DFT results

## Al$_3$P$_2$As in #156, ε = +1.5% along [1$\bar{1}$00], all other strain components zero
PBE0@PBE results
calculated smallest direct gap: 3.080 eV

## VNbS$_4$, isolated sheet, uniaxial strain of -2% parallel to the shortest primitive vector
MACE-MPA-0 (machine-learned potential) results
energy relative to the unstrained cell: 3.861 meV/atom
uniaxial stress, positive in tension: -2.043 N/m

## ZrHf2TiS8 in C222
DFT (PBE) results
longest distance from Hf to its first shell of neighbours: 2.525 Å

## RhCd$_2$ in #123, +0.8% equibiaxial strain in (001)
MACE-MPA-0 (machine-learned potential) results
lowest optical phonon at the zone centre (negative if imaginary): 80.92 cm⁻¹